Calculated properties

When Sr3P6O6N8 in P-3, #147 is calculated with r2SCAN meta-GGA, the electronic contribution to the dielectric constant is 3.48, the ionic dielectric constant ε_ion is 8.40, the n is 1.87, the birefringence magnitude is 0.082, the optical reflectivity at photon energies below Eg is 0.091 and the electronic contribution to the polarizability is 30.2 Å³ per formula unit.
When BaMn2V2O8 in I41/acd, #142 is calculated with r2SCAN+U and HSE06, the electronic contribution to the dielectric constant is 4.19, the n is 2.05, the birefringence magnitude is 0.034, the optical reflectivity at photon energies below Eg is 0.118, the electronic contribution to the polarizability is 21.2 Å³ per formula unit and the maximum polar LO phonon wavenumber is 894 cm⁻¹.